Computed values

Crystal & System & Theory & Remark & Result \\
\hline
amorphous In-Ga-Zn oxide (In:Ga:Zn = 1:2:1) & Ga atom (bonded to 5 O; 2.72 Å from the defect) at an O vacancy holding two H (charge +2; as one H on metal and a hydroxyl; the missing O was bonded to 1 In, 2 Ga and 1 Zn; nearest metals Zn at 1.8 Å, In at 2.0 Å, Ga at 2.4 Å, Ga at 2.8 Å and Ga at 3.2 Å) & r²SCAN & not checked against measurements; a learned potential made the glass; includes a lasting rearrangement of the glass; without the cell's charged background, about 0.2 eV higher per unit of positive charge; with the core hole its sign may differ & initial-state Ga 1s core-level shift (CLS) from the mean Ga binding energy in the defect-free film 0.40 eV; initial-state contribution to the Ga 1s binding energy shift, referenced to the same atom with no defect present 0.09 eV \\
a-InGaZnO (In:Ga:Zn = 3:1:2) & Ga atom (bonded to 4 O; 2.88 Å from the defect) at interstitial H (charge +1; as a hydroxyl; nearest metals Zn at 2.3 Å, Ga at 2.4 Å, Zn at 2.7 Å, In at 2.8 Å and Ga at 2.9 Å) & r²SCAN & not checked against measurements; a learned potential made the glass; without the cell's charged background, about 0.2 eV higher per unit of positive charge; with the core hole its sign may differ & initial-state Ga 1s core-level shift (CLS) from the mean Ga binding energy in the defect-free film 0.22 eV; initial-state contribution to the Ga 1s binding energy shift, referenced to the same atom with no defect present 0.09 eV \\
a-InGaZnO (In:Ga:Zn = 2:2:1) & Ga atom (bonded to 4 O; 3.82 Å from the defect) at interstitial H (charge -1; as H on metal; nearest metals Ga at 1.6 Å, In at 2.5 Å, Zn at 3.3 Å, Zn at 3.3 Å and In at 3.3 Å) & r²SCAN & not checked against measurements; a learned potential made the glass; usually not the lowest form at this charge; without the cell's charged background, about 0.2 eV higher per unit of positive charge; with the core hole its sign may differ & initial-state Ga 1s core-level shift (CLS) from the mean Ga binding energy in the defect-free film 0.02 eV; initial-state contribution to the Ga 1s binding energy shift, referenced to the same atom with no defect present 0.02 eV \\
a-InGaZnO$_4$ (cooling rate 270 K/ps) & Ga atom (with a share of the trapped electrons; neighbours O at 1.84, 1.84 and 1.86 Å; nearest metal In at 2.57 Å; 3.54 Å from the defect) at interstitial H (charge -1; as a hydroxyl; nearest metals Zn at 2.6 Å, Zn at 2.7 Å, Zn at 2.8 Å, In at 2.9 Å and In at 3.3 Å) & r²SCAN & not checked against measurements; a learned potential made the glass; metals trap two of the electrons, and in HSE06 such forms are almost never as stable as charge +1; includes a lasting rearrangement of the glass; without the cell's charged background, about 0.2 eV higher per unit of positive charge; with the core hole its sign may differ & initial-state Ga 1s core-level shift (CLS) from the mean Ga binding energy in the defect-free film -0.28 eV; initial-state contribution to the Ga 1s binding energy shift, referenced to the same atom with no defect present -0.19 eV \\
amorphous Ga2O3 & Ga atom (bonded to 4 O; to 5 O without the defect; 2.45 Å from the defect) at an O vacancy holding one H (charge -1; as H on metal; the missing O was bonded to 3 Ga; nearest metals Ga at 1.6 Å, Ga at 1.9 Å, Ga at 2.4 Å, Ga at 3.2 Å and Ga at 3.5 Å) & r²SCAN & not checked against measurements; a learned potential made the glass; metals trap two of the electrons, and in HSE06 such forms are almost never as stable as charge +1; without the cell's charged background, about 0.2 eV higher per unit of positive charge; with the core hole its sign may differ & initial-state Ga 1s core-level shift (CLS) from the mean Ga binding energy in the defect-free film -0.29 eV; initial-state contribution to the Ga 1s binding energy shift, referenced to the same atom with no defect present 0.26 eV \\
a-InGaZnO (In:Ga:Zn = 1:3:2) & Ga atom (bonded to 5 O; to 4 O without the defect; 3.24 Å from the defect) at an O vacancy holding one H (charge +1; as H on metal; the missing O was bonded to 1 In and 2 Ga; nearest metals Ga at 1.8 Å, In at 2.1 Å, Ga at 2.8 Å, Ga at 3.2 Å and Ga at 3.2 Å) & r²SCAN & not checked against measurements; a learned potential made the glass; without the cell's charged background, about 0.2 eV higher per unit of positive charge; with the core hole its sign may differ & initial-state Ga 1s core-level shift (CLS) from the mean Ga binding energy in the defect-free film 0.10 eV; initial-state contribution to the Ga 1s binding energy shift, referenced to the same atom with no defect present 0.10 eV \\
amorphous In-Ga-O with In:Ga = 1:5 & Ga atom (with a share of the trapped electrons; neighbours O at 1.91, 1.94, 2.05 and 2.14 Å; nearest metal In at 2.64 Å; 1.76 Å from the defect) at an O vacancy (charge 0; the missing O was bonded to 1 In and 2 Ga; nearest metals In at 1.5 Å, Ga at 1.8 Å, Ga at 2.5 Å, Ga at 3.4 Å and Ga at 3.7 Å) & r²SCAN & not checked against measurements; a learned potential made the glass; with the core hole its sign may differ & initial-state Ga 1s core-level shift (CLS) from the mean Ga binding energy in the defect-free film 0.28 eV; initial-state contribution to the Ga 1s binding energy shift, referenced to the same atom with no defect present 0.26 eV \\
a-InGaZnO (In:Ga:Zn = 4:1:1) & Ga atom (neighbours O at 1.81, 1.82, 1.85 and 1.86 Å; nearest metal In at 3.02 Å; 2.65 Å from the defect) at interstitial H (charge +1; as a hydroxyl; nearest metals Zn at 2.5 Å, In at 2.6 Å, Ga at 2.6 Å, In at 2.7 Å and In at 3.0 Å) & r²SCAN & not checked against measurements; a learned potential made the glass; without the cell's charged background, about 0.2 eV higher per unit of positive charge; with the core hole its sign may differ & initial-state Ga 1s core-level shift (CLS) from the mean Ga binding energy in the defect-free film -0.58 eV; initial-state contribution to the Ga 1s binding energy shift, referenced to the same atom with no defect present -0.39 eV \\
a-InGaZnO (In:Ga:Zn = 1:3:6) & Ga atom (neighbours O at 1.79, 1.83, 1.84 and 1.91 Å; nearest metal Ga at 3.03 Å), pristine structure from quench run 3 & r²SCAN & not checked against measurements; a learned potential made the glass & initial-state Ga 1s core-level shift (CLS) from the mean Ga binding energy in the defect-free film -0.14 eV \\
amorphous In-Ga-O with In:Ga = 3:1 & Ga atom (bonded to 4 O; 3.21 Å from the defect) at interstitial H (charge -1; as H on metal; nearest metals Ga at 1.5 Å, Ga at 3.0 Å, In at 3.0 Å, Ga at 3.1 Å and Ga at 3.2 Å) & r²SCAN & not checked against measurements; a learned potential made the glass; usually not the lowest form at this charge; without the cell's charged background, about 0.2 eV higher per unit of positive charge; with the core hole its sign may differ & initial-state Ga 1s core-level shift (CLS) from the mean Ga binding energy in the defect-free film -0.27 eV; initial-state contribution to the Ga 1s binding energy shift, referenced to the same atom with no defect present -0.07 eV \\
amorphous In-Ga-O with In:Ga = 1:2 & Ga atom (bonded to 4 O; 3.41 Å from the defect) at an O vacancy holding one H (charge -1; as H on metal; the missing O was bonded to 2 In and 2 Ga; nearest metals Ga at 1.9 Å, Ga at 2.4 Å, In at 2.5 Å, In at 2.6 Å and In at 2.7 Å) & r²SCAN & not checked against measurements; a learned potential made the glass; metals trap two of the electrons, and in HSE06 such forms are almost never as stable as charge +1; without the cell's charged background, about 0.2 eV higher per unit of positive charge; with the core hole its sign may differ & initial-state Ga 1s core-level shift (CLS) from the mean Ga binding energy in the defect-free film 0.04 eV; initial-state contribution to the Ga 1s binding energy shift, referenced to the same atom with no defect present -0.09 eV \\
amorphous In-Ga-Zn oxide (In:Ga:Zn = 1:4:1) & Ga atom (bonded to 4 O; 3.21 Å from the defect) at an O vacancy holding two H (charge 0; as two H on metals; the missing O was bonded to 1 In and 2 Ga; nearest metals Ga at 2.1 Å, Ga at 2.4 Å, In at 2.5 Å, Ga at 2.9 Å and Ga at 3.3 Å) & r²SCAN & not checked against measurements; a learned potential made the glass; with the core hole its sign may differ & initial-state Ga 1s core-level shift (CLS) from the mean Ga binding energy in the defect-free film -0.09 eV; initial-state contribution to the Ga 1s binding energy shift, referenced to the same atom with no defect present 0.01 eV \\
a-InGaZnO (In:Ga:Zn = 2:1:1) & Ga atom (bonded to 5 O; 3.32 Å from the defect) at interstitial H (charge -1; as H on metal; nearest metals Zn at 1.7 Å, Zn at 1.8 Å, In at 2.1 Å, In at 3.1 Å and In at 3.3 Å) & r²SCAN & not checked against measurements; a learned potential made the glass; usually not the lowest form at this charge; without the cell's charged background, about 0.2 eV higher per unit of positive charge; with the core hole its sign may differ & initial-state Ga 1s core-level shift (CLS) from the mean Ga binding energy in the defect-free film -0.31 eV; initial-state contribution to the Ga 1s binding energy shift, referenced to the same atom with no defect present 0.14 eV \\
amorphous Ga-Zn-O with Ga:Zn = 1:1 & Ga atom (bonded to 4 O; to 5 O without the defect; 3.71 Å from the defect) at an O vacancy (charge +2; the missing O was bonded to 1 Ga and 3 Zn; nearest metals Zn at 2.0 Å, Zn at 2.3 Å, Zn at 2.5 Å, Ga at 3.2 Å and Ga at 3.2 Å) & r²SCAN & not checked against measurements; a learned potential made the glass; includes a lasting rearrangement of the glass; without the cell's charged background, about 0.2 eV higher per unit of positive charge; with the core hole its sign may differ & initial-state Ga 1s core-level shift (CLS) from the mean Ga binding energy in the defect-free film 0.33 eV; initial-state contribution to the Ga 1s binding energy shift, referenced to the same atom with no defect present 0.23 eV \\
amorphous Ga-Zn oxide (Ga:Zn = 5:1) & Ga atom (with a share of the trapped electrons; neighbours O at 1.88, 1.92 and 1.94 Å; nearest metal Ga at 2.41 Å; 3.23 Å from the defect) at interstitial H (charge -1; as a hydroxyl; nearest metals Ga at 2.3 Å, Ga at 2.4 Å, Ga at 2.4 Å, Ga at 2.9 Å and Ga at 3.0 Å) & r²SCAN & not checked against measurements; a learned potential made the glass; metals trap two of the electrons, and in HSE06 such forms are almost never as stable as charge +1; without the cell's charged background, about 0.2 eV higher per unit of positive charge; with the core hole its sign may differ & initial-state Ga 1s core-level shift (CLS) from the mean Ga binding energy in the defect-free film -0.20 eV; initial-state contribution to the Ga 1s binding energy shift, referenced to the same atom with no defect present -0.26 eV \\
amorphous In-Ga-O with In:Ga = 1:1 & Ga atom (bonded to 4 O; 3.45 Å from the defect) at interstitial H (charge +1; as a hydroxyl; nearest metals In at 2.6 Å, In at 2.7 Å, Ga at 2.8 Å, In at 2.8 Å and Ga at 2.9 Å) & r²SCAN & not checked against measurements; a learned potential made the glass; without the cell's charged background, about 0.2 eV higher per unit of positive charge; with the core hole its sign may differ & initial-state Ga 1s core-level shift (CLS) from the mean Ga binding energy in the defect-free film 0.54 eV; initial-state contribution to the Ga 1s binding energy shift, referenced to the same atom with no defect present 0.09 eV \\